| Compound | Case | Method | Remark | Energy change on dissociation at 0 K [eV] |
|---|---|---|---|---|
| gas-phase dissociation MgCl(OiPr)⁻ → Mg(OiPr) + Cl⁻ | - | ωB97M-V//ωB97X-D3(BJ) | not checked against measurements | 1.91 |
| the gas-phase dissociation Co(CO)3(NO)⁻ → Co(CO)2(NO)⁻ + CO | - | ωB97M-V//ωB97X-D3(BJ) | not checked against measurements; spin-contaminated | 0.76 |
| NbF⁺ formation from gaseous NbOF⁺ by neutral loss of O | - | ωB97M-V//ωB97X-D3(BJ) | not checked against measurements; unsure, as CCSD(T) disagrees | 6.64 |
| the gas-phase dissociation RhCp(C2H4)(CO)⁻ → Rh(C2H4)(CO) + Cp⁻ | - | ωB97M-V//ωB97X-D3(BJ) | not checked against measurements | 1.86 |
| gas-phase dissociation Co(CO)2(NO)(CNMe)⁻ → Co(CO)2(CNMe)⁻ + NO | CNMe: methyl isocyanide | ωB97M-V//ωB97X-D3(BJ) | not checked against measurements; the double hybrid and the other functionals disagree; spin-contaminated | 1.23 |
| gas-phase dissociation BCl3(py)⁻ → BCl2(py)⁻ + Cl | py: pyridine | ωB97M-V//ωB97X-D3(BJ) | not checked against measurements | 4.27 |
| gas-phase dissociation SiH2=NH⁻ → SiH2N + H⁻ | parent molecule: silanimine | ωB97M-V//ωB97X-D3(BJ) | not checked against measurements | 4.24 |
| the gas-phase dissociation PhNMe2⁺ → Ph⁺ + NMe2 | parent molecule: N,N-dimethylaniline | ωB97M-V//ωB97X-D3(BJ) | not checked against measurements | 4.96 |
| CCl2CCl⁺ formation from gaseous C2Cl4⁺ by neutral loss of Cl | parent molecule: tetrachloroethylene | ωB97M-V//ωB97X-D3(BJ) | not checked against measurements | 3.48 |
| the gas-phase dissociation H2SO4⁻ (in loosely held pieces) → HOSO3⁻ + H | parent molecule: sulfuric acid | ωB97M-V//ωB97X-D3(BJ) | not checked against measurements | 1.71 |
| the gas-phase dissociation Si(vinyl)Cl2⁺ → SiCl2 + C2H3⁺ | - | ωB97M-V//ωB97X-D3(BJ) | not checked against measurements | 3.71 |
| gas-phase bond cleavage in MoOCl4⁻ yielding MoOCl3 + Cl⁻ | - | ωB97M-V//ωB97X-D3(BJ) | not checked against measurements | 2.89 |